When the (041) face of MoBe intermetallic (space group Cmcm, orthorhombic) is calculated with r2SCAN, the work function is 4.5 eV. When a Heusler Co2HfGa(110) slab is calculated with r2SCAN, the work function is 4.3 eV. When the (21-30) face of Ba3SnN (barium tin nitride) (space group P63/mmc, hexagonal) is calculated with r2SCAN, the work function is 2.3 eV. When the (102) face of Nb5V2 intermetallic (space group I4/mmm, tetragonal) is calculated with r2SCAN, the work function is 3.7 eV.